Simulation summary

crystal, theory, C24 [GPa], C25 [GPa], C26 [GPa], C34 [GPa], C35 [GPa], C36 [GPa]
β-RhBi2, r2SCAN+rVV10, -6.4, -3.0, -16.9, -5.9, -21.3, -2.3